When Au2H2SSe in Cm, #8 is calculated with rVV10 (remark: doubtful: the cell and its end members may not have kept one structure), the formation energy referenced to the Aem2 phases of AuHS and AuHSe is 1.765 meV atom⁻¹.